LDA gives body-centered cubic Ag (remark: doubtful) an energy relative to fcc of 33.44 meV/atom.